First-principles data

tetragonal VNi in I4_1/amd by MS-B86bl => mean density of states in a window of roughly ±0.2 eV centred on EF 0.982 states/eV per atom, mean Fermi velocity ⟨vF⟩ 2.500 10⁵ m/s, near-EF spin polarization 35.87 %, largest single-site spin moment (m_max) 1.107 Bohr magnetons
orthorhombic MnFePtNi5 in Amm2 by r2SCAN+rVV10 => atomic volume 11.6 A^3/atom